DFT results

Formula & Symmetry & Case & Theory & Remark & Specific surface energy [J/m^2] \\
\hline
Y5CS5 & C2/m & (100) surface, 11.5 Å film & DFT-r2SCAN & - & 1.38 \\
Mo2Rh2Pt5 & C2/m & (100)-oriented surface, 8.2 Å thick & DFT-HSE06 & doubtful: it includes the strain energy of another functional's geometry & 2.28 \\
Ta4IrCo & P4/mcc & (101)-oriented surface, 9.8 Å thick & optB86b-vdW & doubtful: it includes the strain energy of another functional's geometry & 2.94 \\
RbTlZn2Sb2 & P-3m1 & (11-20)-oriented surface, 6.8 Å thick & DFT (LDA) & doubtful: it includes the strain energy of another functional's geometry & 0.54 \\
YAgSe2 & P-421m & (100)-oriented surface, 13.2 Å thick & MACE-MPA-0 (machine-learned potential) & - & 0.46 \\
Cd2OTe & I-42d & (110)-oriented surface, 8.2 Å thick & DFT-HSE06 & doubtful: it includes the strain energy of another functional's geometry & 0.36 \\
La3RuIn & P63/mmc & (10-10)-oriented surface, 19.5 Å thick & DFT-PBEsol & - & 0.69 \\
BaIn2Te4 & P4/nbm & (101)-oriented surface, 5.4 Å thick & r²SCAN+D4 & - & 0.31 \\
Pb2O3 & Pnma & (001) surface, 5.9 Å film & DFT-PBEsol & - & 0.39 \\
Li2SrAsH & Cmcm & (100)-oriented surface, 6.3 Å thick & DFT-HSE06 & - & 0.71 \\
MgCdSTe & R3m & (11-20)-oriented surface, 4.3 Å thick & DFT-HSE06 & - & 0.24 \\
Hf4NbN5 & I4/m & (001)-oriented surface, 9.0 Å thick & DFT-HSE06 & doubtful: it includes the strain energy of another functional's geometry & 1.67 \\
RhGaO4 & I41md & (100)-oriented surface, 9.5 Å thick & OFR2 & doubtful: it includes the strain energy of another functional's geometry & 1.23 \\
Hf2VCN2 & P3m1 & (11-20)-oriented surface, 4.7 Å thick & MACE-MPA-0 (machine-learned potential) & - & 2.56 \\
LaPtPdIn & P-6m2 & (11-20)-oriented surface, 11.5 Å thick & PET-MAD-S 1.6 (machine-learned potential) & - & 1.10 \\
PdCu3Ga3 & P63/m & (0001) surface, 8.3 Å film & PET-OMAD-S (machine-learned potential) & - & 1.01 \\
BiAlTe3 & P21/m & (010) surface, 12.4 Å film & DFT-HSE06 & doubtful: it includes the strain energy of another functional's geometry & 0.16 \\
Hf4MoGe3 & I4/mcm & (101)-oriented surface, 7.0 Å thick & DFT-r2SCAN & - & 1.93 \\
InAl4Sb5 & I-4m2 & (100) surface, 8.8 Å film & rev-vdW-DF2 & doubtful: it includes the strain energy of another functional's geometry & 0.64 \\
Mg2ZnN2 & I4/mmm & (110)-oriented surface, 11.1 Å thick & rev-vdW-DF2 & doubtful: it includes the strain energy of another functional's geometry & 0.79 \\
Rh3BSn & I4/mcm & (100) surface, 11.4 Å film & r²SCAN-L & doubtful: it includes the strain energy of another functional's geometry & 1.54 \\
Zn2WMoN4 & P-6m2 & (11-20) surface, 4.3 Å film & DFT-PBEsol & - & 2.63 \\
U2Pt2In & P4/mbm & (100)-oriented surface, 7.7 Å thick & PET-OMat-S (machine-learned potential) & not the ground state & 1.43 \\
ZrIrCuAl & F-43m & (110)-oriented surface, 6.6 Å thick & MS1 & doubtful: it includes the strain energy of another functional's geometry & 1.75 \\
Sc4RhPt2Zn & R-3m & (10-10)-oriented surface, 5.3 Å thick & DFT-HSE06 & doubtful: it includes the strain energy of another functional's geometry & 1.53 \\
AuZn2Ga & P4/mmm & (110) surface, 4.9 Å film & HSE12 & doubtful: it includes the strain energy of another functional's geometry & 0.46 \\
vanadium dioxide & Cmcm & (110)-oriented surface, 9.3 Å thick & PET-OMat-S (machine-learned potential) & - & 1.26 \\
barium metaniobate & C2/m & (010)-oriented surface, 7.8 Å thick & DFT (LDA) & doubtful: it includes the strain energy of another functional's geometry & 0.83 \\
Rb4Hg2O & C2/m & (010)-oriented surface, 10.7 Å thick & DFT-r2SCAN & - & 0.20 \\
HfNbWC3 & P3m1 & (11-20)-oriented surface, 6.3 Å thick & vdW-DF2 & doubtful: it includes the strain energy of another functional's geometry & 2.50 \\
GaAl2As3 & Pmn21 & (100)-oriented surface, 4.0 Å thick & r²SCAN+SOC & doubtful: it includes the strain energy of another functional's geometry & 0.65 \\
La3AuGa3Ge2 & P-62m & (10-10)-oriented surface, 12.6 Å thick & DFT-r2SCAN & - & 0.75 \\